tetragonal LaSbTe(001) surface (P4/nmm, no. 129) by r²SCAN+rVV10 -> work function 5.46 eV
tetragonal yttrium iron germanide (YFe₂Ge₂) (I4/mmm, no. 139) by DFT-r2SCAN -> formation energy -0.48 eV per atom
orthorhombic silver tin chloride (Ag₂SnCl₆) (Pnnm, no. 58) by DFT-HSE06 -> computed band gap 2.85 eV
orthorhombic S₂Sc₂Se (Fddd, no. 70), temperature: 300 by r²SCAN+rVV10 -> lattice thermal conductivity along c at 300 K by the Boltzmann equation in r2SCAN 5.46 W/(m K)
cubic intermetallic Nb₂CuAl₃(110) surface (P4₃32, no. 212) by DFT-r2SCAN -> surface energy 2.34 J/m²
rhombohedral strontium scandium oxide (Sr₃Sc₄O₉) (R32, no. 155) by DFT-r2SCAN -> volume 13.7 Å³ per atom
orthorhombic scandium cobalt silicide (Sc₃CoSi₂) (Pnma, no. 62) by DFT-r2SCAN -> shear modulus 51 GPa, Young's modulus 128 GPa
orthorhombic manganese vanadium oxide (MnVO₄) (Pnma, no. 62) by r²SCAN+U -> bulk modulus 79 GPa
orthorhombic intermetallic PuBi₂(021) surface (Cmcm, no. 63) by r²SCAN+rVV10 -> surface energy 0.71 J/m²
Li2Ca2Ta3O10 (I4/mmm) by DFT-r2SCAN -> bulk modulus 129 GPa
tetragonal thorium copper carbide (Th₂CuC₂) (I4/mmm, no. 139) by DFT-r2SCAN -> volume 17.9 Å³ per atom
In2TeO6 (P42/mnm) by DFT-HSE06 -> computed least direct gap 2.45 eV
rhombohedral tantalum vanadium carbide (TaV₂C₂) (R3̄m, no. 166) by the bands' velocities (r²SCAN, with PBEsol's spin-orbit correction) -> plasma energy in r2SCAN, with any correction for spin-orbit coupling 4.78 eV
Rb2CuTaTe4 (Fddd) by r²SCAN+rVV10 -> bulk modulus 19 GPa
tetragonal magnesium zinc telluride (MgZn₃Te₄) (I4̄2m, no. 121) by Boltzmann equation in r²SCAN -> share of the lattice thermal conductivity that is tunnelling between modes at 300 K by the Boltzmann equation in r2SCAN 0.86 %, ratio of the best direction's lattice thermal conductivity to the worst's at 300 K by the Boltzmann equation in r2SCAN 1.06, lattice thermal conductivity in r2SCAN at 300 K in the worst direction 12.0 W/(m K), mean width of the phonons, as a share of their frequency, at 300 K by the Boltzmann equation in r2SCAN 0.99 %, mean lattice thermal conductivity at 300 K by the Boltzmann equation in r2SCAN 12.45 W/(m K)
monoclinic sodium lithium erbium iodide (NaLi₂ErI₆) (C2, no. 5) by DFT-HSE06 (remark: 4f levels left out) -> computed least direct gap 4.37 eV, computed band gap with spin-orbit coupling 3.90 eV